Simulation summary

- OH-terminated amorphous InGaZnO4 (6.9 OH nm⁻²), band of the bend of OH bonded to two Zn (the higher in wavenumber of 2 such; one mode per cell) at the reacting site after the step O-MoO2Cl* + H2O → O-MoO2(OH)* + HCl (earlier: MoO2Cl2 binds at O-H and loses Cl as HCl), 1.2 nm² supercell: rev-vdW-DF2 (remark: not checked against measurements; one small patch, and a learned potential made the glass; the product may have lower forms) infrared intensity I⊥ (per cell, field perpendicular to the surface plane) 2.8 km/mol
- α-cristobalite SiO2(101) with 4.9 single silanols per nm², band of the symmetric In-C stretch of CH3 bonded to In (one mode per cell) at the reacting site after the step O-SiMe3* + InMe3 → O-InMe2* + SiMe4 (earlier: SiMe3(NMe2) binds at O-H and loses NMe2 as HNMe2), 1.6 nm² cell: r²SCAN+rVV10 (remark: not checked against measurements; the product may have lower forms; less sure, as it couples to atoms that were held) infrared intensity I⊥ (per cell, field perpendicular to the surface plane) 3.4 km/mol
- hydroxylated m-HfO2(-111) with 2.3 terminal and 2.3 bridging OH groups per nm², band of the bend of OH bonded to two Hf (the higher in wavenumber of 2 such; one mode per cell) at the reacting site before the step O-H* + InMe3 → O-InMe2* + CH4, 1.3 nm² supercell: r²SCAN+rVV10 (remark: not checked against measurements) infrared intensity I⊥ (per cell, field perpendicular to the surface plane) 0.4 km/mol
- uncovered InAs(110), band of the symmetric C-H stretch of CH3 bonded to N (one mode per cell) at the reacting site after the step SiMe3(NMe2) → SiMe3* + NMe2*, 1.6 nm² supercell: rev-vdW-DF2 (remark: not checked against measurements; the product may have lower forms) infrared intensity I⊥ (per cell, field perpendicular to the surface plane) 0.2 km/mol
- Ru(0001)-(2×2)-O (hcp hollow, 1/4 ML), band of the bend of CH bonded to two C and Ru (the 6th highest in wavenumber of 7 such; 4 modes per cell) at the reacting site after the step RuCp2 → Ru(C5H5)* + C5H5*, 1.0 nm² supercell: PBEsol (remark: not checked against measurements; the product may have lower forms) infrared intensity I⊥ (per cell, field perpendicular to the surface plane) 0.3 km/mol
- β-Si3N4(0001) with NH2 and NH coverages of 6.0 and 6.0 nm⁻², band of the bend of CH bonded to two C and Hf (mixed with the C-C stretch of CH bonded to two C and Hf; the 2nd highest in wavenumber of 5 such; 3 modes per cell) at the reacting site after the step N-H* + Hf(MeCp)2Me(OMe) → N-Hf(MeCp)2(OMe)* + CH4, 1.5 nm² supercell: PBEsol (remark: not checked against measurements; the product may have lower forms; rough, from few k-points) sum of the two in-plane components of the infrared intensity per cell 9.6 km/mol
- (OH + H)/Si(100)-(2×1) with one pair on every dimer and all pairs oriented alike along the row, band of the symmetric Si-C stretch of CH3 bonded to Si (mixed with the symmetric Si-O stretch of O bonded to two Si; one mode per cell) at the reacting site after the step O-H* + SiMe3(NMe2) → O-SiMe3* + HNMe2, 1.2 nm² supercell: rev-vdW-DF2 (remark: not checked against measurements; the product may have lower forms) infrared intensity I⊥ (per cell, field perpendicular to the surface plane) 1.3 km/mol
- hydroxylated α-Al2O3(1-102) slab bearing 4.1 terminal and 4.1 bridged OH per square nanometer of surface, band of the bend of OH bonded to three Al (the 3rd highest in wavenumber of 4 such; one mode per cell) at the reacting site after the step O-H* + HfCl4 → O-HfCl3* + HCl, 1.2 nm² supercell: PBEsol (remark: not checked against measurements; the product may have lower forms; rough, from few k-points) sum of the two in-plane components of the infrared intensity per cell 250 km/mol